First-principles data

According to HSE06, a Ga-site vacancy with 2 H atoms added, near the interface of Al₂SiO₅ on (0001) GaN (Al₂SiO₅/GaN interface 1, gallium-polar (0001) orientation of the GaN, 3.5 Å into the GaN) (remark: one site in one model; shallow levels aren't counted; includes a wider rearrangement of the stack) has a stable charge state at the VBM of GaN of 5 e and a stable charge state for the Fermi level at the GaN conduction band minimum of -1 e. According to HISS, interstitial O near the interface of Al2O3 on GaN(0001) (0.1 Å into the amorphous Al2O3 from interface 2, the N face, (000-1), of GaN against Al2O3, bonded to 3 Al at charge 0, bonded to 3 Al at charge -2) (remark: one site in one model; shallow levels aren't counted; includes a wider rearrangement of the stack; the defect moves or rebonds away from this site; its depth differs with its charge) has a stable charge state at the VBM of GaN of 0.00 e and a stable charge state for the Fermi level at the GaN conduction band minimum of -2 e. At the HISS level, V_N near the Si₃N₄/GaN interface on the polar faces of GaN (a-Si₃N₄/GaN(0001̄) N-face, interface 2, 1.8 Å into the a-Si₃N₄, site bonded to 3 Si) (remark: one site in one model; shallow levels aren't counted) shows a stable charge state at the VBM of GaN of 3 e and a stable charge state for the Fermi level at the GaN conduction band minimum of -1 e. At the HISS level, an N vacancy near the interface of Al₀.₅Ga₀.₅N strained in-plane to the GaN(0001) lattice (interface 2: N-polar GaN(0001̄) against Al₀.₅Ga₀.₅N, site 0.9 Å into GaN with 1 Al and 3 Ga neighbours) (remark: one site in one model; shallow levels aren't counted) shows a stable charge state at the VBM of GaN of 3 e and a stable charge state for the Fermi level at the GaN conduction band minimum of -1 e. According to r2SCAN, a vacancy on the Ga site near the interface of HfO₂ and GaN (0001) (3.5 Å inside GaN from its Ga-polar (0001) interface with HfO₂ (interface 1), bonded to 4 N) (remark: one site in one model; shallow levels aren't counted; the defect moves or rebonds away from this site; includes a wider rearrangement of the stack) has a stable charge state at the VBM of GaN of 3 e and a stable charge state for the Fermi level at the GaN conduction band minimum of -3 e. At the HISS level, an O vacancy plus F close to the interface between SiO₂ and a polar face of GaN (GaN(0001)/a-SiO₂, Ga face, interface 1, distance 1.2 Å into a-SiO₂) (remark: one site in one model; shallow levels aren't counted; includes a wider rearrangement of the stack) shows a stable charge state at the VBM of GaN of 1 e and a stable charge state for the Fermi level at the GaN conduction band minimum of -1 e. According to HISS, an Al vacancy near the interface of pseudomorphic Al0.25Ga0.75N on GaN(0001) (1.6 Å into the Al0.25Ga0.75N from interface 1, the Ga face, (0001), of GaN against Al0.25Ga0.75N, at a site bonded to 4 N) (remark: one site in one model; shallow levels aren't counted; the defect moves or rebonds away from this site; a broken-symmetry spin state) has a stable charge state at the VBM of GaN of 4 e and a stable charge state for the Fermi level at the GaN conduction band minimum of -3 e.